Computed values

| Crystal | Symmetry | Theory | Remark | net magnetization [μ_B/atom] |
|---|---|---|---|---|
| Pd5HgSb | P4/mmm | r²SCAN | - | 0.00 |
| tetragonal Lu2GeTe | No. 141 | r2SCAN+rVV10 | - | 0.00 |
| tetragonal SrS2 | No. 140 | r2SCAN+rVV10 | - | 0.00 |
| orthorhombic Sm2TlTe | No. 63 | r2SCAN+rVV10 | 4f moments left out | 0.00 |
| rhombohedral PbAu3O6 | No. 148 | r²SCAN | the magnetic order is undecided | 0.10 |
| tetragonal Ag2HgSiTe4 | No. 82 | r2SCAN+rVV10 | - | 0.00 |
| Zr2Fe3Al | P63/mmc | r2SCAN+rVV10 | - | 0.00 |
| Tm2TeO6 | P42/mnm | HSE | 4f moments left out | 0.00 |
| VS | P63/mmc | r²SCAN | - | 0.00 |
| trigonal Ge5As2Te8 | No. 164 | r2SCAN+rVV10 | - | 0.00 |
| chalcopyrite CuGaSe2 | - | r2SCAN+rVV10 | - | 0.00 |
| Mg4ThTi5O16 | Cm | r2SCANh | - | 0.00 |